Relaxed structures from a DFT study of Ge on Al's site at the Al core of the 30° Shockley partial in AlSb (F-43m)

They can include metastable forms and reference structures, such as a clean host or a free molecule. Learned potentials proposed many of the starting structures, and made any amorphous part.

The defect in the perfect supercell (Al287GeSb288, charge +1), relaxed in r2SCAN:
576
Lattice="22.7057 -21.4071 0 22.7057 21.4071 0 0 0 17.4789" pbc="T T T"
Sb 22.708 -18.731 -0.001
Al 25.232 -17.84 0
Sb 17.661 -15.165 -0.001
Sb 25.23 -15.164 -0.001
Al 20.184 -14.273 -0.001
Al 27.753 -14.273 0
Sb 12.614 -11.598 -0.001
Sb 20.183 -11.598 -0.001
Sb 27.753 -11.596 -0.001
Al 15.137 -10.706 -0.001
Al 22.706 -10.705 -0.001
Al 30.274 -10.707 0.004
Sb 15.137 -8.031 -0.001
Sb 22.706 -8.029 -0.001
Al 10.092 -7.139 0
Al 17.66 -7.138 -0.001
Al 25.228 -7.136 0
Al 32.798 -7.116 0.029
Sb 10.092 -4.463 -0.001
Sb 17.659 -4.462 -0.001
Sb 25.225 -4.461 -0.001
Sb 32.784 -4.451 0.003
Sb 40.378 -4.449 0.009
Al 5.05 -3.57 -0.001
Al 12.615 -3.572 -0.001
Al 20.18 -3.569 -0.001
Al 27.744 -3.565 0.001
Al 35.301 -3.575 0.031
Sb 5.048 -0.894 0
Sb 12.614 -0.895 0
Sb 20.18 -0.893 -0.001
Sb 27.747 -0.891 0
Sb 42.892 -0.888 0.001
Al 0.007 0.002 -0.001
Al 7.571 -0.003 -0.001
Al 15.136 -0.005 0
Al 22.702 -0.001 0
Al 30.268 0.003 0.001
Al 37.846 0.001 0.003
Sb 7.569 2.673 -0.001
Sb 15.137 2.673 0
Sb 22.704 2.674 0
Sb 30.272 2.676 -0.001
Sb 37.844 2.674 -0.001
Al 10.091 3.562 -0.001
Al 17.659 3.563 0.001
Al 25.226 3.567 0
Al 32.795 3.566 -0.001
Al 40.367 3.567 0
Sb 10.09 6.241 0.001
Sb 17.661 6.242 0.002
Sb 25.228 6.242 0
Sb 32.797 6.241 -0.001
Al 12.613 7.12 0.001
Al 20.185 7.13 0
Al 27.751 7.134 -0.001
Al 35.32 7.134 -0.001
Sb 12.61 9.802 0.009
Sb 20.187 9.808 0.001
Sb 27.751 9.809 0
Al 22.711 10.701 0
Al 30.275 10.7 -0.001
Sb 15.14 13.382 0.008
Sb 22.709 13.377 0.002
Sb 30.274 13.376 -0.001
Al 25.233 14.271 0.001
Sb 25.232 16.946 0
Al 20.201 17.847 0.002
Al 21.448 -17.839 2.184
Sb 21.446 -15.164 2.184
Sb 29.012 -15.167 2.185
Al 16.399 -14.273 2.184
Al 23.969 -14.272 2.184
Sb 16.399 -11.598 2.184
Sb 23.968 -11.597 2.184
Sb 31.532 -11.6 2.188
Al 11.353 -10.707 2.184
Al 18.922 -10.706 2.184
Al 26.49 -10.705 2.185
Sb 11.353 -8.031 2.185
Sb 18.922 -8.03 2.184
Sb 26.495 -8.029 2.181
Sb 34.051 -8.035 2.197
Al 13.876 -7.139 2.184
Al 21.444 -7.137 2.184
Al 29.017 -7.134 2.184
Al 36.553 -7.115 2.202
Sb 6.309 -4.463 2.184
Sb 13.875 -4.463 2.184
Sb 21.442 -4.461 2.184
Sb 29.007 -4.46 2.185
Sb 36.586 -4.45 2.198
Al 8.832 -3.571 2.184
Al 16.398 -3.571 2.184
Al 23.963 -3.568 2.185
Al 31.524 -3.561 2.195
Al 39.111 -3.558 2.194
Sb 1.263 -0.893 2.184
Sb 8.831 -0.895 2.184
Sb 16.398 -0.895 2.185
Sb 23.964 -0.893 2.185
Sb 31.534 -0.889 2.184
Sb 39.108 -0.887 2.187
Al 3.787 -0.002 2.184
Al 11.353 -0.004 2.184
Al 18.919 -0.002 2.185
Al 26.485 0 2.185
Al 34.058 -0.005 2.183
Al 41.633 0.004 2.187
Sb 3.785 2.674 2.184
Sb 11.353 2.673 2.184
Sb 18.92 2.675 2.186
Sb 26.488 2.675 2.185
Sb 34.061 2.67 2.181
Sb 41.629 2.677 2.185
Al 6.308 3.564 2.184
Al 13.875 3.562 2.185
Al 21.443 3.565 2.185
Al 29.01 3.568 2.185
Al 36.582 3.567 2.184
Sb 13.875 6.241 2.187
Sb 21.444 6.242 2.186
Sb 29.012 6.242 2.184
Sb 36.582 6.241 2.184
Al 8.828 7.129 2.187
Al 16.394 7.138 2.18
Al 23.967 7.133 2.185
Al 31.535 7.133 2.184
Sb 16.396 9.824 2.182
Sb 23.967 9.81 2.186
Sb 31.536 9.808 2.184
Al 11.345 10.694 2.194
Al 18.924 10.701 2.182
Al 26.491 10.701 2.185
Sb 18.909 13.378 2.182
Sb 26.49 13.377 2.186
Al 21.441 14.274 2.179
Al 29.015 14.268 2.185
Sb 21.449 16.948 2.187
Al 23.974 17.839 2.185
Sb 22.708 -18.732 4.369
Al 25.231 -17.841 4.369
Sb 17.661 -15.163 4.369
Sb 25.229 -15.165 4.369
Al 20.184 -14.272 4.369
Al 27.751 -14.275 4.37
Sb 12.615 -11.598 4.369
Sb 20.184 -11.597 4.369
Sb 27.75 -11.598 4.37
Al 15.138 -10.706 4.369
Al 22.706 -10.705 4.369
Al 30.27 -10.707 4.372
Sb 15.138 -8.031 4.369
Sb 22.708 -8.029 4.367
Sb 30.271 -8.03 4.371
Al 10.092 -7.139 4.37
Al 17.661 -7.138 4.369
Al 25.23 -7.136 4.367
Al 32.786 -7.131 4.38
Sb 10.092 -4.463 4.369
Sb 17.659 -4.462 4.369
Sb 25.225 -4.461 4.369
Sb 32.794 -4.458 4.372
Sb 40.37 -4.457 4.373
Al 5.049 -3.571 4.369
Al 12.615 -3.572 4.369
Al 20.181 -3.569 4.369
Al 27.745 -3.567 4.371
Al 35.312 -3.56 4.38
Sb 5.047 -0.895 4.369
Sb 12.614 -0.895 4.369
Sb 20.18 -0.893 4.37
Sb 27.749 -0.892 4.369
Sb 35.321 -0.888 4.371
Sb 42.892 -0.89 4.37
Al 0.005 0.001 4.37
Al 7.57 -0.004 4.369
Al 15.136 -0.004 4.369
Al 22.703 -0.001 4.37
Al 30.27 0.002 4.37
Al 37.844 0.005 4.372
Sb 7.568 2.672 4.369
Sb 15.136 2.673 4.37
Sb 22.704 2.675 4.37
Sb 30.273 2.676 4.369
Sb 37.844 2.678 4.37
Al 10.091 3.562 4.37
Al 17.657 3.569 4.368
Al 25.226 3.567 4.37
Al 32.797 3.564 4.367
Al 40.368 3.569 4.37
Sb 10.09 6.239 4.37
Sb 17.656 6.249 4.367
Sb 25.227 6.243 4.37
Sb 32.798 6.239 4.368
Al 12.611 7.128 4.371
Al 20.181 7.134 4.368
Al 27.751 7.134 4.37
Al 35.321 7.134 4.369
Sb 12.612 9.807 4.373
Sb 20.18 9.812 4.369
Sb 27.751 9.81 4.37
Al 15.131 10.701 4.372
Al 22.705 10.703 4.369
Al 30.275 10.7 4.37
Sb 15.139 13.378 4.365
Sb 22.699 13.379 4.366
Sb 30.274 13.375 4.37
Al 17.66 14.277 4.372
Al 25.226 14.27 4.368
Sb 25.23 16.945 4.37
Al 20.189 17.843 4.371
Al 21.447 -17.839 6.554
Sb 21.445 -15.164 6.554
Sb 29.012 -15.167 6.554
Al 16.4 -14.272 6.554
Al 23.968 -14.273 6.554
Sb 16.4 -11.597 6.554
Sb 23.967 -11.597 6.554
Sb 31.533 -11.6 6.555
Al 11.354 -10.707 6.554
Al 18.923 -10.705 6.554
Al 26.488 -10.705 6.554
Sb 11.353 -8.031 6.554
Sb 18.924 -8.03 6.554
Sb 26.488 -8.03 6.554
Sb 34.057 -8.031 6.555
Al 13.876 -7.139 6.554
Al 21.447 -7.137 6.554
Al 29.006 -7.135 6.554
Al 36.575 -7.131 6.556
Sb 6.308 -4.464 6.554
Sb 13.875 -4.463 6.554
Sb 21.442 -4.462 6.554
Sb 29.009 -4.46 6.554
Sb 36.584 -4.458 6.555
Al 8.831 -3.572 6.554
Al 16.398 -3.571 6.554
Al 23.963 -3.569 6.554
Al 31.527 -3.563 6.555
Al 39.106 -3.561 6.555
Sb 1.264 -0.893 6.554
Sb 8.83 -0.896 6.554
Sb 16.398 -0.894 6.554
Sb 23.965 -0.893 6.554
Sb 31.533 -0.89 6.554
Sb 39.107 -0.889 6.554
Al 3.787 -0.002 6.554
Al 11.353 -0.005 6.554
Al 18.918 0.001 6.554
Al 26.487 0 6.554
Al 34.055 0.004 6.554
Al 41.631 0.004 6.554
Sb 3.785 2.674 6.554
Sb 11.352 2.672 6.554
Sb 18.918 2.679 6.554
Sb 26.488 2.675 6.554
Sb 34.059 2.677 6.554
Sb 41.629 2.677 6.554
Al 6.308 3.564 6.554
Al 13.874 3.562 6.554
Al 21.441 3.567 6.554
Al 29.011 3.567 6.554
Al 36.582 3.569 6.554
Sb 13.874 6.24 6.555
Sb 21.441 6.244 6.554
Sb 29.012 6.242 6.554
Sb 36.583 6.243 6.554
Al 8.827 7.13 6.554
Al 16.395 7.134 6.554
Al 23.965 7.135 6.554
Al 31.537 7.13 6.554
Sb 16.397 9.813 6.555
Sb 23.964 9.811 6.554
Sb 31.537 9.806 6.554
Al 11.347 10.7 6.555
Al 18.92 10.703 6.554
Al 26.489 10.702 6.554
Sb 18.919 13.379 6.554
Sb 26.485 13.377 6.554
Al 21.445 14.273 6.554
Al 29.011 14.268 6.554
Sb 21.447 16.947 6.554
Al 23.971 17.839 6.554
Sb 22.708 -18.732 8.739
Al 25.231 -17.841 8.739
Sb 17.661 -15.164 8.739
Sb 25.229 -15.165 8.739
Al 20.185 -14.272 8.739
Al 27.751 -14.275 8.739
Sb 12.615 -11.599 8.739
Sb 20.184 -11.597 8.739
Sb 27.75 -11.598 8.739
Al 15.138 -10.706 8.739
Al 22.706 -10.705 8.739
Al 30.27 -10.707 8.737
Sb 15.138 -8.031 8.739
Sb 22.708 -8.029 8.74
Sb 30.271 -8.03 8.738
Al 10.092 -7.139 8.738
Al 17.661 -7.138 8.739
Al 25.23 -7.136 8.741
Al 32.787 -7.131 8.729
Sb 10.092 -4.463 8.739
Sb 17.659 -4.462 8.739
Sb 25.225 -4.461 8.739
Sb 32.794 -4.458 8.737
Sb 40.37 -4.457 8.736
Al 5.049 -3.571 8.739
Al 12.614 -3.572 8.739
Al 20.181 -3.569 8.738
Al 27.745 -3.567 8.738
Al 35.312 -3.56 8.73
Sb 5.047 -0.895 8.739
Sb 12.614 -0.895 8.739
Sb 20.18 -0.893 8.738
Sb 27.749 -0.892 8.739
Sb 35.321 -0.889 8.738
Sb 42.892 -0.89 8.738
Al 0.005 0.001 8.739
Al 7.57 -0.004 8.739
Al 15.136 -0.004 8.739
Al 22.703 -0.001 8.738
Al 30.27 0.002 8.738
Al 37.844 0.005 8.737
Sb 7.569 2.672 8.739
Sb 15.136 2.673 8.739
Sb 22.703 2.675 8.738
Sb 30.273 2.676 8.739
Sb 37.844 2.677 8.739
Al 10.091 3.562 8.739
Al 17.657 3.569 8.74
Al 25.226 3.567 8.738
Al 32.797 3.564 8.741
Al 40.368 3.569 8.739
Sb 10.09 6.239 8.739
Sb 17.656 6.249 8.742
Sb 25.227 6.243 8.738
Sb 32.798 6.239 8.74
Al 12.611 7.128 8.738
Al 20.181 7.134 8.74
Al 27.75 7.134 8.738
Al 35.321 7.133 8.739
Sb 12.612 9.807 8.737
Sb 20.18 9.812 8.74
Sb 27.751 9.809 8.738
Al 15.131 10.701 8.739
Al 22.705 10.703 8.74
Al 30.275 10.7 8.738
Sb 15.139 13.378 8.746
Sb 22.699 13.379 8.742
Sb 30.274 13.375 8.737
Al 17.66 14.277 8.738
Al 25.226 14.27 8.741
Sb 25.23 16.945 8.738
Al 20.189 17.843 8.738
Al 21.448 -17.839 10.923
Sb 21.446 -15.164 10.924
Sb 29.012 -15.167 10.924
Al 16.399 -14.273 10.924
Al 23.969 -14.272 10.924
Sb 16.399 -11.598 10.924
Sb 23.968 -11.597 10.924
Sb 31.532 -11.601 10.922
Al 11.353 -10.707 10.924
Al 18.922 -10.706 10.924
Al 26.49 -10.705 10.924
Sb 11.353 -8.031 10.923
Sb 18.922 -8.03 10.924
Sb 26.496 -8.029 10.927
Sb 34.052 -8.035 10.913
Al 13.876 -7.139 10.923
Al 21.444 -7.137 10.924
Al 29.017 -7.134 10.925
Al 36.554 -7.116 10.91
Sb 6.309 -4.463 10.923
Sb 13.875 -4.463 10.923
Sb 21.442 -4.461 10.923
Sb 29.007 -4.46 10.924
Sb 36.586 -4.45 10.913
Al 8.832 -3.571 10.924
Al 16.398 -3.571 10.924
Al 23.963 -3.568 10.924
Al 31.524 -3.561 10.914
Al 39.111 -3.558 10.915
Sb 1.263 -0.893 10.924
Sb 8.831 -0.895 10.924
Sb 16.398 -0.895 10.923
Sb 23.964 -0.893 10.923
Sb 31.533 -0.889 10.924
Sb 39.108 -0.888 10.922
Al 3.787 -0.002 10.924
Al 11.353 -0.004 10.924
Al 18.919 -0.002 10.923
Al 26.485 0 10.923
Al 34.057 -0.005 10.925
Al 41.633 0.004 10.922
Sb 3.785 2.674 10.924
Sb 11.353 2.673 10.924
Sb 18.92 2.675 10.923
Sb 26.488 2.675 10.923
Sb 34.061 2.67 10.927
Sb 41.629 2.677 10.924
Al 6.308 3.564 10.924
Al 13.875 3.562 10.924
Al 21.443 3.565 10.923
Al 29.01 3.568 10.924
Al 36.582 3.567 10.924
Sb 13.875 6.241 10.922
Sb 21.444 6.242 10.923
Sb 29.012 6.242 10.923
Sb 36.582 6.241 10.925
Al 8.828 7.129 10.922
Al 16.394 7.138 10.928
Al 23.967 7.133 10.923
Al 31.535 7.133 10.924
Sb 16.395 9.824 10.929
Sb 23.967 9.81 10.923
Sb 31.536 9.808 10.923
Al 11.346 10.694 10.916
Al 18.924 10.701 10.927
Al 26.491 10.701 10.923
Sb 18.909 13.378 10.927
Sb 26.49 13.377 10.923
Al 21.442 14.274 10.929
Al 29.015 14.268 10.923
Sb 21.448 16.948 10.921
Al 23.974 17.839 10.923
Sb 22.708 -18.731 13.108
Al 25.232 -17.84 13.109
Sb 17.661 -15.166 13.109
Sb 25.231 -15.164 13.109
Al 20.184 -14.273 13.109
Al 27.753 -14.273 13.109
Sb 12.615 -11.598 13.108
Sb 20.183 -11.598 13.109
Sb 27.753 -11.596 13.11
Al 15.137 -10.706 13.108
Al 22.706 -10.705 13.109
Al 30.274 -10.707 13.106
Sb 15.137 -8.03 13.108
Sb 22.706 -8.029 13.108
Sb 30.284 -8.03 13.117
Al 10.092 -7.139 13.108
Al 17.66 -7.138 13.108
Al 25.228 -7.136 13.109
Al 32.799 -7.116 13.08
Sb 10.092 -4.463 13.108
Sb 17.659 -4.462 13.108
Sb 25.225 -4.461 13.109
Sb 32.784 -4.45 13.106
Sb 40.377 -4.45 13.1
Al 5.05 -3.57 13.108
Al 12.615 -3.572 13.108
Al 20.18 -3.569 13.108
Al 27.744 -3.565 13.107
Al 35.302 -3.575 13.08
Sb 5.048 -0.894 13.109
Sb 12.614 -0.895 13.108
Sb 20.18 -0.893 13.108
Sb 27.747 -0.891 13.108
Sb 35.325 -0.9 13.116
Sb 42.892 -0.889 13.108
Al 0.006 0.002 13.109
Al 7.571 -0.003 13.109
Al 15.136 -0.005 13.108
Al 22.702 -0.001 13.108
Al 30.268 0.003 13.108
Al 37.846 0 13.106
Sb 7.569 2.673 13.109
Sb 15.137 2.673 13.108
Sb 22.704 2.674 13.108
Sb 30.272 2.676 13.109
Sb 37.844 2.674 13.11
Al 10.091 3.562 13.109
Al 17.659 3.563 13.108
Al 25.226 3.567 13.108
Al 32.795 3.566 13.109
Al 40.367 3.567 13.108
Sb 10.09 6.24 13.108
Sb 17.66 6.242 13.107
Sb 25.228 6.242 13.108
Sb 32.797 6.241 13.109
Al 12.613 7.119 13.108
Al 20.184 7.13 13.109
Al 27.751 7.134 13.108
Al 35.32 7.134 13.109
Sb 12.609 9.801 13.101
Sb 20.187 9.808 13.107
Sb 27.751 9.81 13.108
Al 15.127 10.677 13.127
Al 22.711 10.701 13.109
Al 30.275 10.701 13.108
Sb 15.141 13.38 13.105
Sb 22.708 13.377 13.107
Sb 30.274 13.376 13.108
Al 17.686 14.291 13.126
Al 25.233 14.271 13.108
Sb 25.232 16.946 13.108
Al 20.201 17.846 13.107
Al 21.445 -17.843 15.293
Sb 21.444 -15.167 15.293
Sb 29.018 -15.16 15.294
Al 16.399 -14.273 15.293
Al 23.967 -14.274 15.294
Sb 16.399 -11.598 15.293
Sb 23.968 -11.598 15.293
Sb 31.54 -11.585 15.294
Al 11.353 -10.706 15.293
Al 18.922 -10.705 15.293
Al 26.489 -10.705 15.294
Sb 11.353 -8.031 15.293
Sb 18.922 -8.03 15.293
Sb 26.491 -8.029 15.294
Sb 34.053 -8.028 15.294
Al 13.876 -7.139 15.293
Al 21.444 -7.137 15.293
Al 29.009 -7.132 15.294
Ge 36.581 -7.131 15.295
Sb 6.309 -4.463 15.293
Sb 13.875 -4.463 15.293
Sb 21.442 -4.461 15.293
Sb 29.006 -4.458 15.294
Sb 36.583 -4.45 15.295
Al 8.832 -3.571 15.293
Al 16.398 -3.571 15.293
Al 23.963 -3.568 15.293
Al 31.522 -3.56 15.294
Al 39.143 -3.574 15.294
Sb 1.266 -0.891 15.293
Sb 8.831 -0.895 15.293
Sb 16.398 -0.895 15.293
Sb 23.964 -0.893 15.293
Sb 31.531 -0.888 15.294
Sb 39.097 -0.899 15.294
Al 3.79 0.001 15.293
Al 11.353 -0.005 15.293
Al 18.919 -0.002 15.293
Al 26.485 0.001 15.293
Al 34.053 0 15.294
Al 41.629 -0.005 15.294
Sb 3.788 2.677 15.294
Sb 11.352 2.672 15.294
Sb 18.92 2.675 15.293
Sb 26.488 2.675 15.293
Sb 34.059 2.673 15.294
Sb 41.625 2.671 15.294
Al 6.312 3.569 15.293
Al 13.875 3.559 15.294
Al 21.443 3.564 15.293
Al 29.01 3.568 15.293
Al 36.582 3.567 15.294
Sb 13.875 6.238 15.294
Sb 21.445 6.241 15.293
Sb 29.012 6.242 15.293
Sb 36.582 6.241 15.293
Al 8.836 7.137 15.294
Al 16.399 7.121 15.294
Al 23.968 7.133 15.293
Al 31.535 7.133 15.293
Sb 16.409 9.803 15.295
Sb 23.969 9.809 15.294
Sb 31.536 9.808 15.293
Al 11.37 10.676 15.295
Al 18.933 10.695 15.294
Al 26.492 10.702 15.293
Sb 18.937 13.373 15.294
Sb 26.49 13.377 15.293
Al 21.462 14.276 15.294
Al 29.015 14.269 15.293
Sb 21.451 16.949 15.294
Al 23.977 17.842 15.293
Sb 30.283 -8.03 17.471
Sb 35.326 -0.9 17.471
Al 15.128 10.679 17.464
Al 17.685 14.292 17.462
